We ran DFT-r2SCAN on CdTc2O6S2 [No. 164] and found that its volumetric mass density is 3.44 g cm⁻³, its E_hull (compound itself excluded from the hull) is 311 meV/atom and its atomisation energy per atom is 4.46 eV/atom.

When RaTeI [No. 62] is calculated with r2SCAN+rVV10, the volumetric mass density is 6.41 g cm⁻³, the E_hull (compound itself excluded from the hull) is -17 meV/atom and the atomisation energy per atom is 3.61 eV/atom.

When InGeTe3 [No. 162] is calculated with r2SCAN+rVV10, the volumetric mass density is 5.94 g cm⁻³, the E_hull (compound itself excluded from the hull) is -27 meV/atom and the atomisation energy per atom is 3.11 eV/atom.

We ran DFT-r2SCAN on LiIrPtAl [No. 129] and found that its volumetric mass density is 13.52 g cm⁻³, its E_hull (compound itself excluded from the hull) is 35 meV/atom, its atomisation energy per atom is 5.33 eV/atom and its DOS at the Fermi level is 0.31 per eV per atom.

When NaCa4Al3O9 [R-3] is calculated with DFT-r2SCAN, the volumetric mass density is 2.96 g cm⁻³, the E_hull (compound itself excluded from the hull) is 121 meV/atom and the atomisation energy per atom is 5.74 eV/atom.

When CeHgN2 [No. 166] is calculated with DFT-r2SCAN, the volumetric mass density is 8.35 g cm⁻³, the E_hull (compound itself excluded from the hull) is 230 meV/atom and the atomisation energy per atom is 4.20 eV/atom.

When Sc2ZrSb2Te [P63/mmc] is calculated with DFT-r2SCAN, the volumetric mass density is 6.04 g cm⁻³, the atomisation energy per atom is 4.61 eV/atom and the DOS at the Fermi level is 0.415 per eV per atom.

We ran DFT-r2SCAN on Ti2Cu2Ga [P4/mbm] and found that its volumetric mass density is 6.72 g cm⁻³, its atomisation energy per atom is 4.21 eV/atom and its DOS at the Fermi level is 0.439 per eV per atom.

When SrBe2 [No. 191] is calculated with DFT-PBE, the volumetric mass density is 2.78 g cm⁻³, the E_hull (compound itself excluded from the hull) is 531 meV/atom, the atomisation energy per atom is 2.53 eV/atom and the DOS at the Fermi level is 0.88 per eV per atom.

We ran DFT-r2SCAN on tantalum phosphide (TaP) [No. 225] and found that its volumetric mass density is 10.97 g cm⁻³, its atomisation energy per atom is 6.15 eV/atom and its DOS at the Fermi level is 0.651 per eV per atom. In the lab, TaP (NbAs type, I41md) shows a density of 10.9 g/cm³.

We ran DFT-r2SCAN on rock salt tin monophosphide and found that its volumetric mass density is 5.80 g cm⁻³, its E_hull (compound itself excluded from the hull) is 27 meV/atom and its DOS at the Fermi level is 0.31 per eV per atom. In the lab, it shows a density of 5.86 g/cm³ (NaCl type, high-pressure phase quenched to ambient, powder X-ray diffraction).

We ran DFT-r2SCAN on MgPdGa [No. 194] and found that its volumetric mass density is 6.86 g cm⁻³, its E_hull (compound itself excluded from the hull) is 29 meV/atom, its atomisation energy per atom is 3.45 eV/atom and its DOS at the Fermi level is 0.29 per eV per atom.